## In<sub>2</sub>Sc<sub>5</sub>YN<sub>8</sub> (No. 160), N-site C (site 7 of 8), 1-in-24 replacement
r2SCAN results
remark: doubtful: the moment doesn't fit the electron count, so bands are partly filled on this k-mesh
net spin magnetic moment per cell: 0.622 μB
largest single-site spin moment (m<sub>max</sub>): 0.149 μB

## sphalerite ZnTe, (1 1 0) facet, 4.3 Å thick film
HSE06 results
calculated E<sub>gap</sub>: 3.23 eV
expt.: bulk ZnTe (F-43m): band gap = 2.3 eV (bulk)

## GaAl<sub>2</sub>P<sub>2</sub>As (No. 156), (11-20) facet, 3.9 Å thick film
PBEsol results
mean nearest-neighbour distance: 2.315 Å
slab thickness between the outermost nuclei: 2.584 Å
minimum interatomic distance: 2.293 Å

## MnP-type NiSi (No. 62), (1 0 0) facet, 7.8 Å thick film
PBE results
E<sub>vac</sub> − E<sub>F</sub>: 4.83 eV
expt.: NiSi (Pnma): work function = 4.84 eV

## CaSr<sub>2</sub>F<sub>6</sub> (No. 164)
GLLB-SC results
remark: doubtful
hole effective mass m<sub>h</sub>* harmonically averaged over directions: 3.582 m_0

## Pt<sub>3</sub>SrBa<sub>2</sub>Sb<sub>3</sub> (No. 155), (10-10) facet, 9.1 Å thick film
PBEsol results
surface energy: 0.76 J m⁻²

## NiPdSi<sub>2</sub> (No. 4)
PET-OMat-S (machine-learned potential) results
lowest q = 0 optical phonon frequency ν<sub>opt</sub> (minus sign if imaginary): 74.69 1/cm

## SnSi3C4 (P-43m), Al substituting for Sn, 1 in 8
HSE06+D3(BJ) results
remark: doubtful
net spin magnetic moment per cell: 1 μB

## α-Li<sub>2</sub>O, (1 1 0) facet, 14.7 Å thick film
rigid-ion Morse (force field) results
surface energy: 0.93 J m⁻²

## Li<sub>2</sub>HOI (No. 62)
HSE06@PBE results
calculated E<sub>gap</sub>: 5.41 eV

## In2SeS (P63mc), sheet, 3 layers
PBE+D3(BJ) results
mean nearest-neighbour distance: 2.598 Å
vertical height h between the lowest and highest atoms: 21.75 Å
mean interlayer d-spacing: 8.235 Å

## MgCdSSe (No. 160), (11-20) facet, 8.3 Å thick film
LDA results
ionization potential (IP): 6.18 eV

## SnSSe (Cm), sheet, 2 layers
PET-OMat-S+D3(BJ) (machine-learned potential) results
energy of cleavage: 0.35 J m⁻²

## TaMoSe4 (P-6m2)
LDA results
density of states within about 0.4 eV of the Fermi energy: 0.370 states/eV per atom

## lithium niobite (NbLiO<sub>2</sub>), O-site F, 1-in-16 replacement
HSE03 results
remark: doubtful: the moment doesn't fit the electron count, so bands are partly filled on this k-mesh
calculated largest spacing between adjacent energy levels near the Fermi level: 0.265 eV
calculated E<sub>LUMO</sub> − E<sub>HOMO</sub>: 0.000 eV
net spin magnetic moment per cell: 0.556 μB
largest single-site spin moment (m<sub>max</sub>): 0.124 μB

## wurtzite InP (No. 186), (10-10) facet, 14.6 Å thick film
PBE results
ionization potential (IP): 5.14 eV
expt.: InP (phase not stated): ionisation energy = 5.69 eV (photothreshold)

## In<sub>3</sub>PAsSb (No. 156), (11-20) facet, 4.4 Å thick film
PBE+D3(BJ) results
electron affinity χ: 3.54 eV

## SiGe (Cm), neutral Ge vacancy (site 5 of 6), 36-atom cell
mBJ results
calculated largest spacing between adjacent energy levels near the Fermi level: 0.285 eV
calculated E<sub>LUMO</sub> − E<sub>HOMO</sub>: 0.000 eV
expt.: Si0.5Ge0.5 (alloy, amorphous): optical gap = 1.45 eV (film, hydrogenated a-Si,Ge:H, about 50 at.% Ge, glow discharge, Tauc plot)

## Na3Li3CdBr8 (C2/m)
PBEsol results
remark: doubtful
hole effective mass m<sub>h</sub>* harmonically averaged over directions: 1.447 m_0

## Pt<sub>2</sub>Pd<sub>2</sub>GeSi<sub>3</sub> (No. 6)
PBE results
enthalpy of formation: -0.57 eV/atom

## ZrHf<sub>2</sub>S<sub>6</sub> (No. 148), ultrathin sheet, 1 monolayer
LDA results
ionization potential (IP): 6.33 eV

## In<sub>4</sub>N<sub>3</sub>Cl<sub>3</sub> (No. 8)
PET-OMat-S (machine-learned potential) results
enthalpy of formation: -0.21 eV/atom

## NiAs-type CrSb (P63/mmc)
PBE results
magnetization M: 1.38 μB/atom

## Cu<sub>3</sub>Se<sub>2</sub> (No. 35)
r2SCAN results
density of states within about 0.4 eV of the Fermi energy: 0.470 states/eV per atom